In2O3 in the amorphous phase, O atom (bonded to 3 In; 3.05 Å from the defect) at an O vacancy (charge 0; the missing O was bonded to 4 In; nearest metals In at 1.6 Å, In at 2.1 Å, In at 2.1 Å and In at 2.7 Å) / HSE06 on r²SCAN geometries (remark: such values missed their lab check; a learned potential made the glass; it may ionize in a larger cell) / electric quadrupole coupling constant C_Q of the O-17 nucleus: 5.38 MHz
Pca2_1 Hf0.5Zr0.5O2 (101) slab in vacuum (8 cation layers), polar axis along c, alternating Hf and Zr planes, 2 H2O adsorbed per 37 Å² surface cell on each side / r²SCAN on r²SCAN+rVV10 geometries (remark: not checked against measurements; it may have no barrier to the lower form; sensitive to the arrangement of H; only metastable) / vacuum level offset ΔE_vac (positive polar face minus negative polar face): -3.00 eV
one Pd atom filling a single Sc vacancy 0.2 Å beneath the Al/Sc-terminated (111) facet of Al3Sc / BEEF-vdW on rescaled rev-vdW-DF2 geometries (remark: the same calculation in rev-vdW-DF2 missed its lab check on pure metals) / substitution energy of Pd for Sc relative to bulk Pd and bulk Sc: 0.50 eV / ΔE_seg (this site minus the equivalent site at 4.9 Å depth): -0.74 eV
pristine C54 TiSi2(001), surface Ti atom (bonded to 2 H and 8 Si, and to C of the adsorbate; level with the adsorbate-free surface's top heavy atom) beside reacted Sn(NMe2)4 (split into C2H6NSn (on Si and Ti), 2 × C2H6N (on Ti) and C2H6N (on Si)), areal coverage of 0.64 per square nanometer / PBEsol ΔSCF on r²SCAN+rVV10 geometries (remark: its lab check passed, but had no case like this; the thin slab distorts; the surface is metastable, as it has a lower form; other products may be lower) / Ti 2p3/2 CLS relative to the substrate component: 0.47 eV
the reaction Al(N(CH3)2)2(EtCp)* → Al(N(CH3)2)2* + (EtCp)* on Al-terminated RuAl(100) / harmonic transition-state theory on rev-vdW-DF2 (remark: this method missed its lab check on barriers) / log10 k_fwd (s⁻¹) at 200 °C: 8.4 / log10 k_fwd (s⁻¹) at 300 °C: 9.4 / log10 k_fwd (s⁻¹) at 400 °C: 10.1 / log₁₀(k_−1/s⁻¹), reverse step, per site with θ = 1 for each reacting adsorbate, T = 300 °C: 9.6 / log10 of the reaction probability per incident gas molecule at 300 °C: 0.0
CH3N(C)CH2CH2N* → CH3NCH2CH2N* + C* on Al/Ni-terminated NiAl(110) / r²SCAN+rVV10//rev-vdW-DF2 (remark: not checked against measurements) / surface reaction energy ΔE, each adsorbate in its own cell: 0.02 eV
single Nb adatom on the Ru(0001) surface / r²SCAN+rVV10 (remark: this method missed its lab check on barriers; the program warned about an electronic state) / adatom migration barrier for hopping in the most favourable direction: 0.521 eV
VN (vanadium nitride) (P-6m2, No. 187), substitutional Ru impurity at the vanadium site / RPBE on r²SCAN geometries (remark: not checked against measurements) / heat of solution of ruthenium (references: bulk Ru and bulk V): 3.39 eV
beta-Si3N4 (P63/m), Al on Si's site next to interstitial O, charge +1, spin 1, about C1 symmetry, nucleus: Si with 4 N at 1.71 to 1.78 Å, 1.78 Å from the atom with the most spin / PBEsol on HSE06 geometries / Voronoi spin population of the atom: 0.001 electrons
polar orthorhombic (Pca21) HfO2 with Mg on 3.12% of the cation sites and compensating vacancies on 1.56% of the O sites, (001) film at -2% biaxial strain, one quasi-random Hf31MgO63 cell, single domain, axis 1 the long one and 3 along the polarization as counted from fluorite / r²SCAN+rVV10 (remark: not checked against measurements) / elastic constant C11: 461 GPa / elastic constant C22: 414 GPa / elastic constant C33: 437 GPa / elastic constant C23: 155 GPa / elastic constant C13: 144 GPa / elastic constant C12: 202 GPa
perovskite modification of SrZrO3, Pnma (No. 62), zero-stress lattice, pseudocubic setting a ≤ b ≤ c, mechanically clamped single domain at 0 K / DFT (LDA) / static dielectric constant along a: 35.4 / static ε_r along b: 31.5 / c-axis static dielectric constant: 31.5
ZnS (zinc sulfide) (F-43m, No. 216), coherent twin interface on the (111) plane, rotation twin, stretched equally by 2% along both in-plane directions / PBEsol on r²SCAN geometries (remark: not checked against measurements) / fault energy per unit area: 8.3 mJ/m²
InGaZnO4 in the amorphous phase, O atom (neighbours Ga at 1.87 Å (which has 3 O), Zn at 1.98 Å (4 O), Zn at 2.01 Å (4 O), Zn at 2.11 Å (6 O); 2.68 Å from the defect) at an O vacancy (charge +1; the missing O was bonded to 1 In, 1 Ga and 1 Zn; nearest metals Ga at 1.7 Å, Zn at 2.1 Å, In at 2.2 Å, Zn at 2.8 Å and Zn at 3.0 Å) / DFT-r2SCAN (remark: a learned potential made the glass; this form is never the stable one in HSE06) / s-orbital spin population in the atom's PAW sphere: 0.004 electrons / p contribution to the atom's net spin in its projector augmented-wave (PAW) sphere: 0.048 electrons
substrate-free HfO2 film 6 cation layers thick, cut parallel to the (110) plane of the tetragonal P42/nmc crystal, planes indexed using lattice constants 3.6, 3.6, 5.2 Å, after adsorption of 1 NH3 on each face of the 26 Å² cell / r²SCAN on r²SCAN+rVV10 geometries (remark: not checked against measurements; the film left that phase as it relaxed, and what it became depends on the search; sensitive to the arrangement of H) / magnitude of the vacuum-level step across the film: 0.00 eV
amorphous SiO2 surface with an OH density of 4.1 nm⁻², Mo(C6H6)2 adsorbed on a full inhibitor layer of bis(dimethylamino)dimethylsilane (bound by SiMe2(NMe2)2 + H* → SiC4H12N* + C2H7N; 2.1 per nm²), less one molecule per cell,, 1.45 nm² supercell / rev-vdW-DF2//r²SCAN+rVV10 (remark: not checked against measurements; a structure isn't fully relaxed; one patch of a glass that a learned potential made; the reference layer relaxed to a lower form; the slab has a lower form) / molecular ΔE_ads (negative for binding): -0.65 eV
Ti-doped m-Hf0.5Zr0.5O2 (P21/c), 18.8 cat% Ti, fully relaxed, single Hf13Zr13Ti6O64 SQS / DFT-r2SCAN (remark: not checked against measurements) / average high-frequency dielectric constant ε_∞: 5.01